Q: What does r²SCAN+rVV10 with HSE06 band edges give for Pm-3m RbHgF3(110) on I-42d CuGaSe2(110)?
A: The VBM of the film relative to the substrate is -1.56 eV and the CBM of the film relative to the substrate is -0.698 eV.

Task: estimate the r²SCAN+rVV10 with HSE06 band edges result for orthorhombic SrCaSn(101) with a tetragonal NbAs(101) overlayer (remark: this method failed a lab check: a barrier's change between two metals on one substrate).
Answer: electron Schottky barrier 0.108 eV and hole Schottky barrier 0.511 eV